Computed values

A free-standing 2.97 nm thick (111) film of cubic tantalum monocarbide (TaC) in Fm-3m, cubic (23 atomic planes thick, tantalum outermost on each side) was studied in PBEsol + non-self-consistent spin-orbit coupling on rescaled r2SCAN geometries, where its N(EF) equals 0.359 states/(eV atom). Within DFT (PBEsol), Lu-substituted polar orthorhombic Hf0.5Zr0.5O2 with Lu on 6.25% of cation sites and 1.56% of the O sites vacant to compensate it ((111) film, 0% biaxial strain, Hf15Zr15Lu2O63 SQS cell, homogeneous polarization switching via the tetragonal phase) (remark: the same calculation in r2SCAN+rVV10 missed its lab check; probably an upper bound; real films switch at far lower fields) is found to have a theoretical intrinsic coercivity from the steepest slope of the polarization-reversal path, forward of 10.6 MV/cm and a homogeneous-switching coercive field from the path's steepest slope, backward of 9.8 MV/cm. Within ωB97M-V/SMD//B3LYP-D4, the aqueous cleavage of the Zn-O bond of Zn(OH)(H2O)2-OSn(OH)3 (a cluster model of an oxide of In, Ga, Zn or Sn, such as IGZO or ITO) by water (hydrolysis pathway, in pure water, 3 extra water molecules treated explicitly) (remark: this method missed its lab check; includes the metal's uptake of water; the metal may hold too few waters; forms with a further bridge, which can be much lower, were left out) is found to have a relative Gibbs energy of the pre-reactive complex (25 °C, separated reactants as zero) of -102.5 kJ/mol, a transition-state Gibbs energy with respect to the separated reactants (Zn–O scission, 25 °C) of -69.7 kJ/mol and a free energy of the product complex with respect to the isolated reactants at 25 °C of -70.3 kJ/mol. gaseous Ru(CH2CHCH2)2(C2H5)I was studied in ωB97X-D3(BJ), where its electric dipole moment equals 5.57 D.